Computed values

- nitrogen dangling bond with two Si neighbours and one Ga neighbour plus an added F atom, near the interface of Si3N4 grown on the polar faces of GaN, Ga-face (0001) GaN/a-Si3N4 interface 1, 1.3 Å into the Si3N4: hybrid DFT (HSE06) (remark: one site in one model; the glass itself may hold the carrier; a lower structure may be missing; the passivant also bonds to other atoms; the passivant doesn't stay bonded at the defect; the defect moves or rebonds away from this site; this method missed its lab check) ε(0/-1) − E_VBM, GaN 0.56 eV
- V_N near the Al2SiO5/GaN(0001) interface, GaN side of interface 2, the N-face (000-1) of GaN facing Al2SiO5, 6.1 Å in, 4 Ga neighbours: HISS (remark: one site in one model; one charge is only metastable; the same calculation in HSE06 missed its lab check) ε(+1/0) − E_VBM, GaN 4.07 eV
- N on O's site near the interface of SiO2 on the polar faces of GaN, 2.3 Å into the amorphous SiO2 from interface 1, the Ga face, (0001), of GaN against SiO2, at a site bonded to 2 Si: HISS (remark: one site in one model; the same calculation in HSE06 missed its lab check) ε(+1/0) − E_VBM, GaN 0.77 eV, ε(0/-1) − E_VBM, GaN 2.71 eV
- V_O near the HfO2/GaN(0001) interface, Ga-face (0001) GaN/a-HfO2 interface 1, site 0.8 Å into the HfO2, bonded to 1 Ga + 2 Hf: TASK (remark: one site in one model; a metastable level in HSE06; includes a wider rearrangement of the stack; not converged with the cell's size; the same calculation in HSE06 missed its lab check) ε(+1/0) − E_VBM, GaN 1.59 eV
- N vacancy with added F near the Al2O3/GaN(0001) interface, Al2O3/GaN interface 1, gallium-polar (0001) orientation of the GaN, 4.1 Å into the GaN: TASK (remark: one site in one model; a metastable level in HSE06; the same calculation in HSE06 missed its lab check) ε(+2/+1) − E_VBM, GaN 2.57 eV, ε(+1/0) − E_VBM, GaN 2.10 eV
- a Ga vacancy near the interface of pseudomorphic Al0.5Ga0.5N on GaN(0001), 3.5 Å into the Al0.5Ga0.5N from interface 2, the N face, (000-1), of GaN against Al0.5Ga0.5N, at a site bonded to 4 N: DFT (r2SCAN) (remark: one site in one model; one charge is only metastable; the defect moves or rebonds away from this site; a broken-symmetry spin state; the same calculation in HSE06 missed its lab check) ε(+2/+1) − E_VBM, GaN -0.79 eV